DFT results

Within DFT-PBEsol, B2AsSb in R3m is found to have a harmonic average of the effective mass of holes over crystal directions of 0.222 mₑ.
Within r2SCAN+D3(BJ), ordered Hf₀.₅Zr₀.₅Cl₄ in P2, #3 (m/n superlattice, m = 1, n = 1) (remark: doubtful) is found to have a harmonic average of the effective mass of holes over crystal directions of 1.944 mₑ.
Within DFT-PBEsol, CuAu-ordered In₀.₅Ga₀.₅P in P4̄m2, #115 is found to have a harmonic average of the effective mass of holes over crystal directions of 0.160 mₑ.
ordered ZrS₁.₅Te₀.₅ in C2, #5 was studied in DFT-PBEsol, where its harmonic average of the effective mass of holes over crystal directions equals 0.977 mₑ.